* (1 1 0) magnesium chromate surface (space group I4_1/amd), t_film = 4.7 Å: r²SCAN (remark: doubtful) surface energy 0.67 J/m²